Computed values

- BaCuSn3 [I4mm]: r2SCAN meta-GGA Ba 5p orbital occupancy per atom 6.0, Ba 5p-band center vs. EF (occupied states) -14.24 eV, Cu 3d orbital occupancy per atom 9.7, Cu 3d-band center vs. EF (occupied states) -3.47 eV, Sn 5s orbital occupancy per atom 1.6, Sn 5s-band center vs. EF (occupied states) -7.31 eV
- monoclinic Cs3RbK2Cl6 [No. 12]: r²SCAN+rVV10 Cl 3p orbital occupancy per atom 5.8, centroid of the occupied Cl 3p PDOS (E_VBM = 0) -0.33 eV
- rhombohedral RaCo2(AsO4)2 [No. 148]: r²SCAN+U Co 3d orbital occupancy per atom 7.2, centroid of the occupied Co 3d PDOS (E_VBM = 0) -2.60 eV, As 4s orbital occupancy per atom 0.5, centroid of the occupied As 4s PDOS (E_VBM = 0) -9.38 eV, As 4p orbital occupancy per atom 1.2, centroid of the occupied As 4p PDOS (E_VBM = 0) -5.58 eV
- orthorhombic germanium ditelluride (GeTe2) [No. 72]: r²SCAN+rVV10 Ge 4s orbital occupancy per atom 1.4, Ge 4s-band center vs. EF (occupied states) -9.08 eV, Ge 4p orbital occupancy per atom 2.4, Te 5s orbital occupancy per atom 1.8, Te 5s-band center vs. EF (occupied states) -10.57 eV, Te 5p orbital occupancy per atom 4.2
- monoclinic ordered AuGa0.5Al0.5 [No. 14]: r2SCAN meta-GGA Al 3p orbital occupancy per atom 2.2, Al 3p-band center vs. EF (occupied states) -4.40 eV
- orthorhombic Mg2RuRhAs2 [No. 72]: r2SCAN meta-GGA Ru 4d orbital occupancy per atom 7.5, Ru 4d-band center vs. EF (occupied states) -2.85 eV, Rh 4d orbital occupancy per atom 8.4, Rh 4d-band center vs. EF (occupied states) -3.14 eV, As 4s orbital occupancy per atom 1.7, As 4s-band center vs. EF (occupied states) -12.27 eV
- orthorhombic Ag2ZnAl [No. 44]: r2SCAN meta-GGA Ag 4d orbital occupancy per atom 9.8, Ag 4d-band center vs. EF (occupied states) -5.85 eV, Zn 3d orbital occupancy per atom 10, Zn 3d-band center vs. EF (occupied states) -8.17 eV, Al 3p orbital occupancy per atom 2.9, Al 3p-band center vs. EF (occupied states) -4.05 eV
- hexagonal La5RuPb3 [No. 193]: r2SCAN meta-GGA Pb 6s orbital occupancy per atom 1.5, Pb 6s-band center vs. EF (occupied states) -8.21 eV, Pb 6p orbital occupancy per atom 2.9, Pb 6p-band center vs. EF (occupied states) -1.39 eV
- tetragonal HoTi2Ga4 [No. 139]: r2SCAN meta-GGA Ho 5d orbital occupancy per atom 2.2, Ho 5d-band center vs. EF (occupied states) -2.33 eV, Ti 3d orbital occupancy per atom 2.9, Ti 3d-band center vs. EF (occupied states) -1.51 eV, Ga 4s orbital occupancy per atom 1.1, Ga 4s-band center vs. EF (occupied states) -6.80 eV
- orthorhombic LaMgGa [No. 62]: r2SCAN meta-GGA La 5d orbital occupancy per atom 2.6, La 5d-band center vs. EF (occupied states) -1.71 eV, La 4f orbital occupancy per atom 0.1, La 4f-band center vs. EF (occupied states) -0.92 eV, Ga 4s orbital occupancy per atom 1.3, Ga 4s-band center vs. EF (occupied states) -5.75 eV
- NaAc2NbO6 [P21/c]: r2SCAN meta-GGA Ac 6d orbital occupancy per atom 1.1, centroid of the occupied Ac 6d PDOS (E_VBM = 0) -2.17 eV, Ac 5f orbital occupancy per atom 0.4, centroid of the occupied Ac 5f PDOS (E_VBM = 0) -1.56 eV, Nb 4d orbital occupancy per atom 2.5, centroid of the occupied Nb 4d PDOS (E_VBM = 0) -3.12 eV
- triclinic C17H15BrN2O3 [No. 2]: r²SCAN+rVV10 N 2p orbital occupancy per atom 3.2, centroid of the occupied N 2p PDOS (E_VBM = 0) -5.41 eV, Br 4p orbital occupancy per atom 5.0, centroid of the occupied Br 4p PDOS (E_VBM = 0) -2.54 eV
- Ba4YIr3O12 [C2/m]: r2SCAN meta-GGA Ba 5p orbital occupancy per atom 5.9, centroid of the occupied Ba 5p PDOS (E_VBM = 0) -12.28 eV, Y 4d orbital occupancy per atom 1.3, centroid of the occupied Y 4d PDOS (E_VBM = 0) -3.79 eV, Ir 5d orbital occupancy per atom 6.6, centroid of the occupied Ir 5d PDOS (E_VBM = 0) -4.19 eV
- orthorhombic LaScGa [No. 62]: r2SCAN meta-GGA Ga 4s orbital occupancy per atom 1.2, Ga 4s-band center vs. EF (occupied states) -6.11 eV, Ga 4p orbital occupancy per atom 2.6, Ga 4p-band center vs. EF (occupied states) -1.46 eV
- monoclinic V2Rh3Ir3 [No. 6]: r2SCAN meta-GGA V 3d orbital occupancy per atom 3.8, V 3d-band center vs. EF (occupied states) -2.37 eV, Rh 4d orbital occupancy per atom 8.2, Rh 4d-band center vs. EF (occupied states) -3.38 eV, Ir 5d orbital occupancy per atom 7.8, Ir 5d-band center vs. EF (occupied states) -3.70 eV
- monoclinic Cs3Ca2PaO6 [No. 12]: r2SCAN meta-GGA O 2p orbital occupancy per atom 5.1, centroid of the occupied O 2p PDOS (E_VBM = 0) -1.23 eV
- tetragonal Ni9AlSn2 [No. 123]: r2SCAN meta-GGA Sn 5p orbital occupancy per atom 2.9, Sn 5p-band center vs. EF (occupied states) -4.57 eV
- NdPdGe2 [Cmcm]: r2SCAN meta-GGA Nd 5d orbital occupancy per atom 2.1, Nd 5d-band center vs. EF (occupied states) -2.44 eV, Pd 4d orbital occupancy per atom 9.2, Pd 4d-band center vs. EF (occupied states) -3.99 eV, Ge 4s orbital occupancy per atom 1.4, Ge 4s-band center vs. EF (occupied states) -8.87 eV
- orthorhombic Sr2Sn [No. 62]: r2SCAN meta-GGA Sn 5s orbital occupancy per atom 1.7, centroid of the occupied Sn 5s PDOS (E_VBM = 0) -6.45 eV, Sn 5p orbital occupancy per atom 4.5, centroid of the occupied Sn 5p PDOS (E_VBM = 0) -0.99 eV
- orthorhombic Bi4O4Se3 [No. 38]: r2SCAN meta-GGA Se 4p orbital occupancy per atom 4.5, centroid of the occupied Se 4p PDOS (E_VBM = 0) -2.49 eV
- perovskite potassium magnesium hydride: r2SCAN meta-GGA K 3p orbital occupancy per atom 6.0, centroid of the occupied K 3p PDOS (E_VBM = 0) -12.79 eV, H 1s orbital occupancy per atom 1.6, centroid of the occupied H 1s PDOS (E_VBM = 0) -1.87 eV
- Ca2Pd4Sn3Ge [P-4m2]: r2SCAN meta-GGA Pd 4d orbital occupancy per atom 9.4, Pd 4d-band center vs. EF (occupied states) -3.42 eV, Sn 5s orbital occupancy per atom 1.5, Sn 5s-band center vs. EF (occupied states) -7.64 eV, Sn 5p orbital occupancy per atom 3.0, Sn 5p-band center vs. EF (occupied states) -2.91 eV
- Cs2LiGdI6 [Fm-3m]: r²SCAN+rVV10 Cs 5p orbital occupancy per atom 6.0, centroid of the occupied Cs 5p PDOS (E_VBM = 0) -7.49 eV, Gd 5d orbital occupancy per atom 1.9, Gd 4f orbital occupancy per atom 7.1, centroid of the occupied Gd 4f PDOS (E_VBM = 0) -4.54 eV, I 5p orbital occupancy per atom 5.5
- orthorhombic (H3O)CdCl3 [No. 62]: r²SCAN+rVV10 Cl 3p orbital occupancy per atom 5.6, centroid of the occupied Cl 3p PDOS (E_VBM = 0) -1.36 eV